Simulation summary

Q: What does r2SCAN+rVV10 give for an adsorbed Cu monomer on Pt(111) stretched biaxially by 1.5% (remark: not checked against measurements; the slab's magnetism may be an artefact)?
A: The hopping diffusion barrier in the easiest direction is 0.204 eV.

Q: What does binary-encounter-Bethe (BEB) theory on G0W0 levels//ωB97X-D3(BJ) give for gaseous tBuOH (name: tert-butanol) (remark: not checked against measurements)?
A: The electron energy at the peak of the ionization cross section is 78 eV.

Q: What does PBE0-D3(BJ)//ωB97X-D3(BJ) give for the gas-phase formation of Sn(OH)4 and CH4 from Sn(CH3)(OH)3 and H2O by protonolysis (remark: the same calculation in ωB97M-V missed its lab check on activation energies)?
A: The activation enthalpy at 298 K (from separated reactants, singlet path) is 119.2 kJ/mol.

Q: What does r2SCAN ΔSCF give for a hydroxyl's O at interstitial H (charge -1; with two electrons trapped on metals) in amorphous In-Zn-O with In:Zn = 2:1 (remark: a learned potential made the glass; without the cell's charged background, about 0.2 eV higher per unit of positive charge; most sites may ionize in a larger cell; some sites aren't minima in HSE06; most sites include a lasting rearrangement of the glass; most sites are probably less stable than at charge +1)?
A: The core-level O 1s binding-energy shift (relative to its element's mean in the defect-free film, mean over the 3 sites where it's bonded to 1 In and 1 Zn) is 0.85 eV and the core-level O 1s binding-energy shift (relative to its element's mean in the defect-free film, mean over the 9 sites where it's bonded to 1 In and 2 Zn) is 1.22 eV.

Task: estimate the r2SCAN+rVV10 result for the band of the Ga-N stretch of NH2 bonded to Ga (mixed with the antisymmetric Ga-N stretch of NH bonded to three Ga; 6 modes per cell) on GaN(10-10) with all Ga on-top sites singly occupied by NH2 and all N on-top sites by H (A_cell = 1.0 nm²).
Answer: harmonic wavenumber (intensity-weighted mean) 616 cm-1 and harmonic wavenumber with D in place of H 590 cm-1

Q: What does r2SCAN+rVV10 with HSE06 band edges give for As incorporated on the Se sublattice in wurtzite CdSe (P63mc) (remark: unreliable, as a larger cell changes the relaxation energy greatly; this method missed its lab check on levels)?
A: The relaxation energy (electron capture at charge 0) is 0.18 eV.

Task: estimate the DFT-HSE06 result for interstitial H near the interfaces of the Si(001)/SiO2/Hf0.5Zr0.5O2 stack (1.7 Å into a-SiO2 from interface 2 (first SiO2-Hf0.5Zr0.5O2 interface), bonded to 1 O for q = +1, to 2 Hf for q = -1) (remark: one site in one model; its depth differs with its charge; this method missed its lab check).
Answer: effective correlation energy U (charge 0) -4.54 eV

Q: What does harmonic transition-state theory on rev-vdW-DF2 give for IrF6* + Si* → IrF5* + SiF* on Ir(100) (remark: this method missed its lab check on barriers; the path may rise further; only an estimate, as no saddle converged)?
A: The log10 of the forward rate constant in s⁻¹ (200 °C, per site at unit coverages) is 11.1, the log10 of the forward rate constant in s⁻¹ (300 °C, per site at unit coverages) is 11.3, the log10 of the forward rate constant in s⁻¹ (400 °C, per site at unit coverages) is 11.5 and the log10 of the backward rate constant in s⁻¹ (300 °C, per site at unit coverages) is -16.1.

Task: estimate the LC-ωPBE-D3(BJ)/SMD//B3LYP-D4 with no outer waters result for the aqueous conversion of [V(NH2OH)(H2O)5]³⁺ (octahedral, triplet, ligand bound by 1 O on N, protonated at amine N) to [V(NH2OH)(H2O)6]³⁺ (capped trigonal prismatic, triplet, ligand bound by 1 O on N, protonated at amine N) (balanced by liquid water; ligand, in any protonation state: hydroxylamine) (remark: not checked against measurements).
Answer: standard Gibbs energy change at 25 °C 45.8 kJ/mol

Q: What does r2SCAN with half a core hole give for an O atom (neighbours Ga at 1.93 Å (which has 4 O), Zn at 1.97 Å (4 O), Ga at 2.00 Å (4 O), In at 2.21 Å (5 O); 2.47 Å from the defect) at an O vacancy (charge +2; the missing O was bonded to 2 In, 1 Ga and 1 Zn; nearest metals Ga at 2.0 Å, In at 2.1 Å, Zn at 2.2 Å, In at 2.2 Å and In at 3.4 Å) in amorphous In-Ga-Zn oxide (In:Ga:Zn = 3:2:1) (1 eV broadening, energy scale calibrated to ZnO's measured peak) (remark: such values missed their lab check; a learned potential made the glass)?
A: The onset of the O K-edge absorption (where the cross-section reaches 0.25 Mb) is 532.88 eV, the centroid of the O K-edge absorption (over 528 to 548 eV) is 538.78 eV and the peak energy of the O K-edge absorption (the only peak) is 536.3 eV.

Task: estimate the optB88-vdW//rev-vdW-DF2 result for the surface reaction SiCl4* → SiCl3* + Cl* on the silicon-terminated (111) face of C54-phase TiSi2 at an initial C6H6 coverage of 1.7 per nm² (lateral cell area: 1.82 nm²) (remark: the same calculation in rev-vdW-DF2 missed its lab check on clean surfaces' barriers; the clean surface's cell may differ in width).
Answer: energy of the transition state less that on the clean surface, both relative to the gas -0.29 eV

Task: estimate the harmonic transition-state theory on optB88-vdW//rev-vdW-DF2 result for the reaction SiH2Cl2* → SiHCl2* + H* on Si-terminated IrSi(011) (axes b < a < c) precovered with 19.1 Ir per nm² (1.57 nm² cell) (remark: the same calculation in rev-vdW-DF2 missed its lab check on clean surfaces' barriers; the surface itself rearranges; it may split as it lands; the saddle is mainly another motion than the bond's breaking).
Answer: log10 of the forward rate constant in s⁻¹ (200 °C) 11.4, log10 of the forward rate constant in s⁻¹ (300 °C) 11.5 and log10 of the forward rate constant in s⁻¹ (400 °C) 11.6

Q: What does HSE06 ΔSCF on r2SCAN+rVV10 geometries give for an N atom (in C10H31N5Ta; bonded to 2 C and Ta; one of 4 alike) of reacted Ta(NMe2)5 (turned into C10H31N5Ta (with H from the slab, on O)) on hydroxylated monoclinic ZrO2 (-111) facet with 4.5 μ-OH groups per nm² (surface coverage 0.75 nm⁻²) (remark: its lab check passed, but had no case like this; other products may be lower)?
A: The core-level N 1s binding energy (from the vacuum level of the adsorbate-free surface, calibrated to one measured line) is 402.58 eV.

Q: What does DFT-r2SCAN give for an O atom (bonded to 1 In and 2 Zn; 3.80 Å from the defect) at interstitial H (charge +1; as a hydroxyl; nearest metals Zn at 2.4 Å, Zn at 2.4 Å, In at 2.6 Å, Ga at 2.7 Å and In at 2.9 Å) in amorphous indium gallium zinc oxide with an atomic ratio of In:Ga:Zn = 5:1:6 (remark: such values missed their lab check; a learned potential made the glass)?
A: The quadrupole coupling C_Q of ¹⁷O is 4.84 MHz and the field-gradient asymmetry η is 0.23.

Task: estimate the r2SCAN with half a core hole result for an O atom (neighbours In at 2.07 Å (which has 5 O), In at 2.14 Å (5 O), In at 2.16 Å (6 O)) in amorphous In2O3 (defect-free, quenched sample 7, 1 eV broadening, energy scale calibrated to ZnO's measured peak) (remark: not checked against measurements; a learned potential made the glass).
Answer: peak cross-section of the O K-edge absorption (1st of 2 peaks) 1.22 Mb and peak cross-section of the O K-edge absorption (2nd of 2 peaks) 0.54 Mb

Task: estimate the DFT-r2SCAN result for decohesion between adjacent (010) planes in N2OSi2 (Cmc21) (sinoite, c < b < a, separation between layers spaced 1.37 Å, N outermost on each face).
Answer: density of broken bonds 9.3 per nm² and longitudinal elastic stiffness along the plane's normal 248 GPa